Simulation summary

According to PET-OMat-S (machine-learned potential), VRh2Cu (Ama2) has a bulk modulus of 215 GPa.
According to HSE12s, SrAgZnSi2 (I-4m2) has a bulk modulus of 69 GPa.
According to PBEsol, W5NbRh2 (P-4m2) has a bulk modulus of 296 GPa.
At the PBEsol level, ZrTa5Pt2 (P-4m2) shows a bulk modulus of 227 GPa.
According to EAM (force field), Pd5AuCu2 (I4/mmm) has a bulk modulus of 170 GPa.
According to PBEsol, BeZnPb2As4 (I-42m) has a bulk modulus of 58 GPa.
At the PET-OMat-S (machine-learned potential) level, RhAl3S6 (R-3) shows a bulk modulus of 85 GPa.
According to r2SCAN, NiAgAl (Cmcm) (remark: doubtful: it relaxed to a cell whose proportions differ from the given one's by over 8%) has a bulk modulus of 95 GPa.
At the PET-MAD-S 1.6 (machine-learned potential) level, ordered Zn0.25Cd0.75Se0.5Te0.5 (Amm2) shows a bulk modulus of 44 GPa.
According to PBEsol, FeCo2Sb (I4/mmm) has a bulk modulus of 181 GPa.
According to PET-OMat-S (machine-learned potential), ScPd5Al4 (P4/mmm) has a bulk modulus of 137 GPa.
According to r2SCAN, L12 Pd3Sn (Pm-3m) has a bulk modulus of 168 GPa.
According to MACE-MPA-0+D3(BJ) (machine-learned potential), In5SnBiSb2Te (P1) has a bulk modulus of 41 GPa.
According to PET-OMat-S (machine-learned potential), KAlF2Cl2 (P4/mmm) has a bulk modulus of 51 GPa.
At the Stillinger-Weber (force field) level, Cd2Zn2SeTe3 (P3m1) shows a bulk modulus of 50 GPa.
At the PBEsol level, CsRbCa2Sb2 (P4mm) shows a bulk modulus of 19 GPa.
At the MACE-MPA-0 (machine-learned potential) level, Mg4NbS5 (I4/m) shows a bulk modulus of 84 GPa.
At the PBEsol level, Sr4Pd3PtAs4 (C2) shows a bulk modulus of 79 GPa.
At the PBEsol level, Rh5Pt (Cmmm) shows a bulk modulus of 295 GPa.
At the HISS level, AuMgCu2 (P4/mmm) shows a bulk modulus of 102 GPa.
At the PBEsol level, NbNi6Ga (P4/mmm) shows a bulk modulus of 220 GPa.
According to PBEsol, HfZr2Ti3Nb3Ga3 (Cmm2) has a bulk modulus of 129 GPa.
At the PBEsol level, MgGeP2O8 (C2/m) shows a bulk modulus of 93 GPa.
According to PET-OMat-S (machine-learned potential), Hf2Mo2C3N (Pmmm) has a bulk modulus of 248 GPa.